Calculated properties

HSE06 on r2SCAN+rVV10 geometries run on AbC BcA parallel bilayer, CdI₂-type ZnBr₂ on HfSe₂, sites lettered from the bottom, anions in capitals, strained to a common lattice (remark: not checked against measurements) finished: calculated band gap = 1.2 eV
HSE06 on r2SCAN+rVV10 geometries run on zinc blende AlN with Mg on 25% of the cation sites and Sn on 25% of the cation sites, stress-free, one quasi-random Al24Mg12Sn12N48 cell (remark: this method missed its lab check) finished: calculated band gap (counting any defect levels) = 2.1 eV
rev-vdW-DF2 with spin-orbit coupling run on double-layer MoSSe with AbA BcB stacking order and S-terminated outer surfaces (planes S, Mo, Se, Se, Mo, S), under a vertical pressure of 2 GPa, sites lettered from the bottom, anions in capitals (remark: not checked against measurements) finished: calculated band gap = 1.2 eV
HSE06 on r2SCAN+rVV10 geometries run on antipolar orthorhombic (Pbca) HfO2 with Gd on 6.25% of the cation sites and compensating vacancies on 1.56% of the O sites, clamped to the polar phase's (111) plane at 0% biaxial strain, in its own lowest orientation, one quasi-random Hf30Gd2O63 cell (remark: not checked against measurements; 4f levels left out) finished: calculated band gap (counting any defect levels) = 5.6 eV
r2SCAN run on antipolar o-HfO₂ (Pbca) with 6.25% Y cation substitution compensated by 1.56% vacancies on the O sublattice, clamped to the polar phase's (001) plane at +2% biaxial strain, in its own lowest orientation, one quasi-random Hf30Y2O63 cell (remark: not checked against measurements) finished: calculated band gap (counting any defect levels) = 4.4 eV
HSE06 on r2SCAN+rVV10 geometries run on Sc-doped m-ZrO₂ (P21/c), 12.5 cat% Sc, with 3.12% compensating O vacancies, clamped to the polar phase's (111) plane at +2% biaxial strain, in its own lowest orientation, one quasi-random Zr28Sc4O62 cell (remark: not checked against measurements) finished: calculated band gap (counting any defect levels) = 5.1 eV
HSE06 on r2SCAN+rVV10 geometries run on layered hexagonal (held flat) GaN with Gd on 33.3% of the cation sites, clamped to the wurtzite phase's (0001) plane at +3% biaxial strain, one quasi-random Ga32Gd16N48 cell (remark: this method missed its lab check; 4f levels left out) finished: calculated band gap (counting any defect levels) = 2.2 eV
HSE06 on r2SCAN+rVV10 geometries run on Zn-Ge co-doped wurtzite GaN with 12.5% Zn and 12.5% Ge on the cation sites, stress-free, one quasi-random Ga36Zn6Ge6N48 cell, lowest unconstrained path found for polarization reversal in 48 formula units finished: calculated band gap (at the transition state) = 2.3 eV